First-principles data

We ran HSE06 with spin–orbit coupling on the interface of In₀.₂₅Al₀.₅₆₂₅Ga₀.₁₈₇₅Sb with In₀.₇₅Ga₀.₂₅As₀.₄₃₇₅Sb₀.₅₆₂₅ (substrate: InP₀.₅Sb₀.₅(110)) and found that its electron barrier from the first layer into the second is -1.036 eV, its hole barrier from the first layer into the second is -0.017 eV, its computed first layer's gap is 1.172 eV and its computed second layer's gap is 0.118 eV.
When the interface of InₓAl₁₋ₓP (x = 0.1875) with InₓGa₁₋ₓAs (x = 0.125) (substrate: GaAs(001)) is calculated with HSE06 with spin–orbit coupling, the electron barrier from the first layer into the second is -0.024 eV, the hole barrier from the first layer into the second is -0.925 eV, the computed first layer's gap is 2.039 eV and the computed second layer's gap is 1.089 eV.
We ran HSE06 with spin–orbit coupling on In0.0625Al0.9375P/GaAs on GaAs(110) and found that its electron barrier from the first layer into the second is 0.126 eV, its hole barrier from the first layer into the second is -0.888 eV, its computed first layer's gap is 2.067 eV and its computed second layer's gap is 1.304 eV.
When the interface of InₓGa₁₋ₓAs (x = 0.8125) with InₓAl₁₋ₓP (x = 0.6875) (substrate: InP(001)) is calculated with HSE06 with spin–orbit coupling, the electron barrier from the first layer into the second is 0.842 eV, the hole barrier from the first layer into the second is 0.571 eV, the computed first layer's gap is 0.421 eV and the computed second layer's gap is 1.835 eV.
We ran HSE06 with spin–orbit coupling on the interface of AlₓGa₁₋ₓP (x = 0.8125) with AlP (substrate: Al₀.₆₈₇₅Ga₀.₃₁₂₅P(001)) and found that its electron barrier from the first layer into the second is -0.116 eV, its hole barrier from the first layer into the second is 0.110 eV, its computed first layer's gap is 2.243 eV and its computed second layer's gap is 2.237 eV.
When the interface of CaHfO₃ with PbTiO₃ (substrate: SrTiO₃(001)) is calculated with a dielectric-dependent hybrid with spin–orbit coupling (remark: this method failed a lab check: barrier for electrons), the electron barrier from the first layer into the second is -2.877 eV.
We ran HSE06 with spin–orbit coupling on the interface of In₀.₂₅Al₀.₇₅As₀.₁₈₇₅P₀.₈₁₂₅ with Al₀.₈₁₂₅Ga₀.₁₈₇₅As₀.₉₃₇₅P₀.₀₆₂₅ (substrate: GaAs(110)) and found that its electron barrier from the first layer into the second is 0.158 eV, its hole barrier from the first layer into the second is -0.287 eV, its computed first layer's gap is 2.114 eV and its computed second layer's gap is 1.985 eV.
When the interface of β-Ga₂O₃ with β-Al₀.₅In₀.₂₅Ga₁.₂₅O₃ (substrate: β-Ga₂O₃(010)) is calculated with a dielectric-dependent hybrid with spin–orbit coupling, the electron barrier from the first layer into the second is 0.230 eV, the computed first layer's gap is 5.041 eV and the computed second layer's gap is 5.172 eV.
We ran a dielectric-dependent hybrid with spin–orbit coupling on the interface of KₓAg₁₋ₓTaO₃ (x = 0.5) with LaGaₓSc₁₋ₓO₃ (x = 0.75) (substrate: LaGa₀.₇₅Sc₀.₂₅O₃(001)) (remark: this method failed a lab check: barrier for electrons) and found that its electron barrier from the first layer into the second is 2.610 eV.
When the interface of InₓAl₁₋ₓP (x = 0.1875) with GaP (substrate: GaP(110)) is calculated with HSE06 with spin–orbit coupling, the electron barrier from the first layer into the second is 0.558 eV, the hole barrier from the first layer into the second is -0.315 eV, the computed first layer's gap is 1.975 eV and the computed second layer's gap is 2.218 eV.
When the interface of InAs with GaSb (substrate: InAs(001)) is calculated with HSE06 with spin–orbit coupling, the electron barrier from the first layer into the second is 0.898 eV, the hole barrier from the first layer into the second is -0.588 eV, the computed first layer's gap is 0.300 eV and the computed second layer's gap is 0.610 eV. Experimentally, the interface of GaSb with InAs has a conduction band offset of 0.88 eV (in size) and a valence band offset of 0.51 eV (GaSb's edge is the higher, (001) face).
When KTa0.5Nb0.5O3/Sr0.5Pb0.5TiO3 on KTa0.5Nb0.5O3(001) is calculated with a dielectric-dependent hybrid with spin–orbit coupling (remark: this method failed a lab check: barrier for electrons), the electron barrier from the first layer into the second is 0.278 eV.
When the interface of GaAs with Al₀.₂₅Ga₀.₇₅As₀.₉₃₇₅P₀.₀₆₂₅ (substrate: GaAs(001)) is calculated with HSE06 with spin–orbit coupling, the electron barrier from the first layer into the second is 0.200 eV, the hole barrier from the first layer into the second is 0.168 eV, the computed first layer's gap is 1.304 eV and the computed second layer's gap is 1.672 eV.
We ran HSE06 with spin–orbit coupling on the interface of GaSb with Al₀.₂₅Ga₀.₇₅As₀.₂₅Sb₀.₇₅ (substrate: GaSb(001)) and found that its electron barrier from the first layer into the second is -0.060 eV, its hole barrier from the first layer into the second is 0.162 eV, its computed first layer's gap is 0.589 eV and its computed second layer's gap is 0.691 eV.
We ran HSE06 with spin–orbit coupling on the interface of Al₀.₁₈₇₅Ga₀.₈₁₂₅As₀.₅₆₂₅Sb₀.₄₃₇₅ with In₀.₆₈₇₅Al₀.₃₁₂₅As₀.₆₂₅P₀.₃₇₅ (substrate: In₀.₅Al₀.₅As(110)) and found that its electron barrier from the first layer into the second is -0.158 eV, its hole barrier from the first layer into the second is 0.591 eV, its computed first layer's gap is 0.932 eV and its computed second layer's gap is 1.365 eV.
When the interface of KTaO₃ with Ba₀.₅Sr₀.₅Hf₀.₇₅Ti₀.₂₅O₃ (substrate: KTaO₃(001)) is calculated with a dielectric-dependent hybrid with spin–orbit coupling (remark: this method failed a lab check: barrier for electrons), the electron barrier from the first layer into the second is 0.787 eV.